Computed values

Task: estimate the PBEsol result for BInN2 (I-42d).
Answer: static refractive index n(0) averaged over directions 2.657

Task: estimate the PBEsol result for Ca2AsBr (R-3m).
Answer: static refractive index n(0) averaged over directions 2.505

Task: estimate the PBEsol result for Cs<sub>2</sub>PdC<sub>2</sub> (cesium palladium carbide) (P-3m1).
Answer: static refractive index n(0) averaged over directions 2.337

Task: estimate the PBEsol result for MgZnSe<sub>2</sub> (magnesium zinc selenide) (P3m1).
Answer: static refractive index n(0) averaged over directions 2.446